Fm-3m Mg2Si(110) on R-3m NiBr2(0001) was studied in r2SCAN+rVV10, where its work of separation equals 0.29 J/m², its shortest distance across equals 3.24 Å and its interface dipole equals -0.77 eV.
Im-3m W(110) on I4/mcm Mo2B(001) was studied in r2SCAN+rVV10, where its work of separation equals 6.31 J/m², its shortest distance across equals 2.20 Å and its contact potential equals 0.01 eV.
a cubic CaTe(100)/ferroelectric orthorhombic ZrO2(100) junction was studied in r2SCAN+rVV10, where its work of separation equals 0.63 J/m², its shortest distance across equals 2.33 Å and its interface dipole equals -0.43 eV.
a tetragonal Zr3GeO8(001)/cubic CaO(100) junction was studied in r2SCAN+rVV10, where its work of separation equals 0.96 J/m², its shortest distance across equals 2.38 Å and its interface dipole equals 0.79 eV.
a monoclinic SrBi2O4(100)/rhombohedral B6P(10-11) junction was studied in r2SCAN+rVV10, where its work of separation equals 1.12 J/m², its shortest distance across equals 1.41 Å and its interface dipole equals -2.98 eV.
Within r2SCAN+rVV10, a monoclinic Y2SiO5(11-1)/hexagonal LiO(10-10) junction is found to have a work of separation of 1.03 J/m², a shortest distance across of 1.86 Å and an interface dipole of 1.31 eV.
Within r2SCAN+rVV10, a cubic LaS(100)/orthorhombic LaYO3(100) junction (remark: this method failed a lab check: work of separation) is found to have a work of separation of 0.98 J/m².
Within r2SCAN+rVV10, P63/mmc Ru(0001) on C2/m Pt3Si(110) is found to have a work of separation of 4.62 J/m², a shortest distance across of 2.52 Å and a contact potential of -0.44 eV.
a TaN(11-20) (P-6m2)/orthorhombic BaCO3(100) junction was studied in r2SCAN+rVV10 (remark: this method failed a lab check: work of separation), where its work of separation equals 1.12 J/m².
F-43m CdTe(110) on Cmce BaB2Se6(001) was studied in r2SCAN+rVV10, where its work of separation equals 0.24 J/m², its shortest distance across equals 2.90 Å and its interface dipole equals -0.10 eV.
a cubic V3Sn(110)/cubic SrTiO3(110) junction was studied in r2SCAN+rVV10 (remark: this method failed a lab check: work of separation), where its work of separation equals 2.62 J/m².
Within r2SCAN+rVV10, an orthorhombic InOF(101)/cubic RbMnF3(110) junction is found to have a work of separation of 1.12 J/m², a shortest distance across of 2.08 Å and an interface dipole of -0.09 eV.
Within r2SCAN+rVV10, a monoclinic Nb2O5(100)/orthorhombic Ag2SO4(001) junction is found to have a work of separation of 1.14 J/m², a shortest distance across of 2.27 Å and an interface dipole of 1.27 eV.
R-3m SrSn2As2(0001) on Cmcm CaAg(001) was studied in r2SCAN+rVV10, where its work of separation equals 1.05 J/m², its shortest distance across equals 2.73 Å and its contact potential equals 0.67 eV.
an orthorhombic Bi2GeO5(100)/pyroxene-type BiGaO3(001) junction was studied in r2SCAN+rVV10, where its work of separation equals 1.51 J/m², its shortest distance across equals 1.90 Å and its interface dipole equals -0.43 eV.
a 1T-PtTe2(0001)/orthorhombic ZrSi(001) junction was studied in r2SCAN+rVV10, where its work of separation equals 1.23 J/m², its shortest distance across equals 2.81 Å and its contact potential equals 0.87 eV.
Within r2SCAN+rVV10, a scheelite-type HfGeO4(112)/rhombohedral KTbS2(0001) junction is found to have a work of separation of 0.36 J/m², a shortest distance across of 2.60 Å and an interface dipole of 3.43 eV.
Within r2SCAN+rVV10, I41/amd Mo2N(001) on Fmmm Cs2P3(001) (remark: this method failed a lab check: work of separation) is found to have a work of separation of 0.30 J/m².
Within r2SCAN+rVV10, P63mc ZnO(0001)A on P63/mmc WS2(0001) is found to have a work of separation of 0.59 J/m², a shortest distance across of 2.59 Å and an interface dipole of 0.52 eV.
Within r2SCAN+rVV10, a cubic ZrRh3(111)/hexagonal TaSi2(0001) junction is found to have a work of separation of 5.22 J/m², a shortest distance across of 2.40 Å and a contact potential of 0.23 eV.
an orthorhombic Co2Si(100)/hexagonal Ho(10-10) junction was studied in r2SCAN+rVV10, where its work of separation equals 4.36 J/m², its shortest distance across equals 2.38 Å and its contact potential equals 0.53 eV.
an orthorhombic Cu3Sn(001)/tetragonal Bi2O2Se(112) junction was studied in r2SCAN+rVV10 (remark: this method failed a lab check: work of separation), where its work of separation equals 0.83 J/m².
Within r2SCAN+rVV10, a cubic TiIr3(100)/tetragonal ZrO2(100) junction (remark: this method failed a lab check: work of separation) is found to have a work of separation of 2.23 J/m².
Within r2SCAN+rVV10, a tetragonal Sn(101)/cubic BP(110) junction (remark: this method failed a lab check: work of separation) is found to have a work of separation of 1.42 J/m².
Within r2SCAN+rVV10, a hcp Lu(0001)/tetragonal Ni3P(110) junction is found to have a work of separation of 3.94 J/m², a shortest distance across of 2.53 Å and a contact potential of -1.21 eV.
Within r2SCAN+rVV10, Cd(0001) on top of SiO2(0001) (quartz structure) (remark: this method failed a lab check: a work of adhesion's change between two substrates) is found to have a work of separation of 0.26 J/m², a work of adhesion (at most twice the metal's surface energy) of 0.26 J/m² and a contact angle of 115 degrees.
Within r2SCAN+rVV10, a monoclinic TaTe2(20-1)/α-Al(111) junction is found to have a work of separation of 0.59 J/m², a shortest distance across of 2.93 Å and a contact potential of 0.82 eV.
Within r2SCAN+rVV10, a tetragonal InGaP2(112) [zincblende (110)]/orthorhombic LaGaO3(100) junction is found to have a work of separation of 1.45 J/m², a shortest distance across of 1.96 Å and an interface dipole of 1.39 eV.
Within r2SCAN+rVV10, a NiAs-type RhTe(10-10)/cubic Fe3O4(110) junction is found to have a work of separation of 1.00 J/m², a shortest distance across of 2.58 Å and a contact potential of -0.18 eV.
Within r2SCAN+rVV10, a tetragonal WSi2(001)/CrB-type NiB(010) junction is found to have a work of separation of 2.79 J/m², a shortest distance across of 2.18 Å and a contact potential of -0.58 eV.
P-6m2 MoP(10-10) on Pna21 ZnSiN2(010) was studied in r2SCAN+rVV10 (remark: this method failed a lab check: work of separation), where its work of separation equals 1.39 J/m².
Within r2SCAN+rVV10, a monoclinic YTaO4(001)/cubic CdF2(110) junction is found to have a work of separation of 1.41 J/m², a shortest distance across of 2.11 Å and an interface dipole of 1.63 eV.